Calculated properties

| Crystal | System | Method | Remark | Result |
|---|---|---|---|---|
| bare Mo(110) | triisobutylaluminium adsorbed on a full inhibitor layer of butanethiol (bound by BuSH → C4H9S* + ½ H2; 5.9 per nm²), less one molecule per cell,, 1.54 nm² cell, gas at 10 Pa | transition-state theory on optB88-vdW//r2SCAN+rVV10 | not checked against measurements; with estimated vibrations | log10 of the equilibrium site occupancy (fraction of sites) by the intact molecule at 250 °C, neglecting reactions -6.8 |
| methylated amorphous SiO2 (a model of SiOCH), with 2.8 Si-CH3 and 1.4 OH per nm², carrying the product of O-H* + Mo(C6H6)2 → O-Mo(C6H6)(C6H6·H)* | reaction Mo(C6H6)(C6H6·H)* + H2 → Mo(C6H6·H)(H2)* + C6H6 (with the co-reactant's H-H bond parted), surface cell area 1.45 nm², p = 10 Pa | transition-state theory on r2SCAN+rVV10 | not checked against measurements; a lower path may exist; one patch of a glass that a learned potential made; the adsorbed product is no minimum; the slab may have a lower form | base-10 logarithm of the per-site net rate in s⁻¹ at 150 °C, assuming no competing reactions -5.8; base-10 logarithm of the per-site net rate in s⁻¹ at 250 °C, assuming no competing reactions -4.0; base-10 logarithm of the per-site net rate in s⁻¹ at 350 °C, assuming no competing reactions -2.7; base-10 logarithm of the per-site net rate in s⁻¹ at 450 °C, assuming no competing reactions -1.8 |
| H-terminated Si0.5Ge0.5(100)-(2×1) (one H per dimer atom) | reaction Ge-H* + HfCp(NMe2)3 → Ge-Hf(C5H5)(NMe2)2* + HNMe2 (HfCp(NMe2)3 = (cyclopentadienyl)tris(dimethylamido)hafnium), surface cell area 1.22 nm², p = 10 Pa | transition-state theory on optB88-vdW//r2SCAN+rVV10 | r2SCAN+rVV10 missed its lab check on sticking probabilities; one random arrangement of the alloy | base-10 logarithm of the per-site net rate in s⁻¹ at 150 °C, assuming no competing reactions 3.5; base-10 logarithm of the per-site net rate in s⁻¹ at 250 °C, assuming no competing reactions 2.4; base-10 logarithm of the per-site net rate in s⁻¹ at 350 °C, assuming no competing reactions 1.6; base-10 logarithm of the per-site net rate in s⁻¹ at 450 °C, assuming no competing reactions 1.1 |
| aminated (001) facet of monoclinic HfO2 with bridge sites occupied by NH2 at 3.8 groups/nm² and OH at 3.8 groups/nm² | reaction [C4H9S]* + HfCl4 → Cl* + [C4H9S]HfCl3 at a full inhibitor layer of butanethiol (bound by BuSH + NH2* → C4H9S* + NH3; 3.8 per nm²), 1.06 nm² supercell | ωB97M-V//r2SCAN+rVV10 | not checked against measurements; the slab has a lower form | reaction energy between isolated reactants and isolated products 0.90 eV |